Computed values

We ran HSE06 on calcium indium oxide (CaIn2O4) (Cmcm) (+0.5% biaxial strain in the (100) plane) and found that its calculated smallest direct gap is 3.319 eV, its E_strained − E_unstrained is 0.649 meV per atom and its mean biaxial stress (tension positive) is 1.643 GPa. Experimentally, unstrained CaIn2O4 (Pnma) has a band gap of 3.2 eV (powder, approximate, RuO2-loaded photocatalyst).
When Ga3AlP2As2 (Cmm2) is calculated with r2SCAN50, the calculated smallest direct gap is 3.916 eV.